Simulation summary

According to HSE06, an Al vacancy near the interface of SiO2 on the polar faces of Al0.25Ga0.75N (Al0.25Ga0.75N side of interface 1 (metal face (0001), against SiO2), 5.8 Å deep, coordinated by 4 N) (remark: one site in one model; this method missed its lab check) has a vertical level above valence band of Al0.25Ga0.75N (charge 0 to -1) of 2.05 eV, a relaxation energy after the vertical transition (charge 0 to -1) of 0.52 eV, a vertical level above valence band of Al0.25Ga0.75N (charge -1 to 0) of 0.96 eV, a relaxation energy after the vertical transition (charge -1 to 0) of 0.58 eV and a mass-weighted displacement ΔQ between the charge states (0/-1) of 4.3 amu^½ Å.

At the HSE06 level, V_O near the Al2O3/Al0.25Ga0.75N(0001) interface (amorphous Al2O3 on Al0.25Ga0.75N(0001) (Ga face), interface no. 1, 3.1 Å from the interface into the Al2O3, site with 3 Al nearest neighbours) (remark: one site in one model; a metastable level; this method missed its lab check) shows a vertical level above valence band of Al0.25Ga0.75N (charge +1 to 0) of 3.85 eV, a relaxation energy after the vertical transition (charge +1 to 0) of 1.21 eV, a vertical level above valence band of Al0.25Ga0.75N (charge 0 to +1) of 1.19 eV, a relaxation energy after the vertical transition (charge 0 to +1) of 1.45 eV and a mass-weighted displacement ΔQ between the charge states (+1/0) of 2.8 amu^½ Å.